First-principles data

Crystal  Symmetry  Theory  Direction-averaged hole mass mh (harmonic mean) [mₑ]
Ge2H12Ga2N2  P2_1/c  DFT (LDA)  1.246